First-principles data

crystal  symmetry  system  theory  remark  surface energy [J/m²]
Nb1 Sc2 Zn1(110) surface  No. 123  8.7 Å film  DFT-PBEsol  -  1.32
Fe3 Ga2(11-20) surface  No. 166  8.1 Å film  HSE12  doubtful: it includes the strain energy of another functional's geometry  1.29
As1 Y1 Zr1(100) surface  No. 139  4.0 Å film  DFT-PBEsol  -  1.55
Cu1 Ge2 Ir1 La1(100) surface  No. 119  6.3 Å film  DFT-HSE06  doubtful: it includes the strain energy of another functional's geometry  1.25
Cd2 Mg1 S4 Zn1(11-20) surface  No. 160  8.0 Å film  GAM  doubtful: it includes the strain energy of another functional's geometry  0.40
Au3Cu7  C2/m  (100) surface, 6.6 Å film  PET-OMat-S (machine-learned potential)  -  1.33
HfZrMoZn  F-43m  (110) surface, 4.7 Å film  DFT-HSE06  doubtful: it includes the strain energy of another functional's geometry  1.96
In4 Rh1(001) surface  No. 123  6.0 Å film  WC  doubtful: it includes the strain energy of another functional's geometry  0.71
Fe1 Ir1 Ti2(110) surface  No. 225  4.3 Å film  rMS-RPBEl  doubtful: it includes the strain energy of another functional's geometry  2.29
Al2 Co2 Ni3(001) surface  No. 12  11.2 Å film  DFT-r2SCAN  doubtful: it includes the strain energy of another functional's geometry  2.62
Lu2Au2In  P4/mbm  (100) surface, 3.9 Å film  DFT-r2SCAN  -  1.28
Al1 Cr2(10-10) surface  No. 164  3.5 Å film  MACE-MPA-0 (machine-learned potential)  -  2.69